Simulation summary

Within r2SCAN+rVV10, HF (space group Cmcm) is found to have a hole effective mass along [100] of 1.1 mₑ and a hole effective mass along the b axis of 4.3 mₑ.
Within r2SCAN+rVV10, LiBa2GaS4 (space group P21/m) is found to have a hole effective mass along the b axis of 0.32 mₑ, an effective mass of holes at 3° to the bc-plane normal of 2.7 mₑ and a hole effective mass mh* at 3° from [001] of 6.2 mₑ.
Within r2SCAN, Na₂Be₂Si₃O₉ (space group Pnma, orthorhombic) is found to have a hole effective mass along the b axis of 3.5 mₑ, a hole effective mass along [100] of 3.7 mₑ and a hole effective mass along [001] of 11 mₑ.
Within r2SCAN+rVV10, AgCuBr2 (space group Cm) is found to have a hole effective mass along the b axis of 0.66 mₑ, a hole effective mass perpendicular to the bc plane of 4.3 mₑ and a hole effective mass along [001] of 20 mₑ.
Within r2SCAN+rVV10, KTl₂BSe₃ (space group P2₁/m, monoclinic) is found to have a hole mass along an axis tilted 11° from [101̄] of 0.28 mₑ, a hole effective mass along the b axis of 0.65 mₑ and a hole mass along an axis tilted 23° from [101] of 3.0 mₑ.
Within r2SCAN+rVV10, C₃H₁₄F₂N₂O₁₃S₂U₂ (space group P2₁, monoclinic) is found to have a hole effective mass along the b axis of 16 mₑ and a hole effective mass along [100] of 17 mₑ.
Sr₂Bi₂S₅ (space group P3̄m1, trigonal) was studied in r2SCAN+rVV10, where its effective hole mass parallel to the ab plane equals 0.87 mₑ.
Within r2SCAN+rVV10, C₆H₆NBr (space group P2₁/m, monoclinic) is found to have a hole effective mass along the b axis of 3.4 mₑ and an effective mass of holes at 14° to the ab-plane normal of 5.1 mₑ.
Within r2SCAN, Rb₄CdV₅O₁₅Cl (space group P4, tetragonal) is found to have an effective hole mass parallel to the ab plane of 6.5 mₑ and a hole effective mass along [001] of 28 mₑ.
PrTbH₂Cl₄ (space group P6̄m2, hexagonal) was studied in r2SCAN+rVV10, where its effective hole mass parallel to the ab plane equals 3.6 mₑ and its hole effective mass along [001] equals 8.3 mₑ.
C₃H₅N₃S (space group P2₁/c, monoclinic) was studied in r2SCAN+rVV10, where its hole effective mass along the b axis equals 2.2 mₑ and its hole effective mass mh* at 18° from [001] equals 19 mₑ.
Within r2SCAN, GdTaO4 (space group I41/a) is found to have an effective hole mass parallel to the ab plane of 2.4 mₑ and a hole effective mass along [001] of 6.5 mₑ.